{"formula": "SiH4 adsorbed on bare Re(0001)", "case": "coverage 0.95 per nm², intact", "xc": "vdW-DF2", "remark": "partly dissociated, with a bond stretched by over 18%", "shortest adsorbate–surface Si–Re distance [angstrom]": 2.53}